DFT results

- cubic AlZrSr2O6 (Fm-3m), neutral Sr antisite on the Zr site, 40 atoms per supercell: TASK electronic DOS in a window of about ±0.4 eV centered on the Fermi energy 0.636 states/eV per atom
- Na2TiNi2S4 (P-1): r²SCAN electronic DOS in a window of about ±0.4 eV centered on the Fermi energy 0.603 states/eV per atom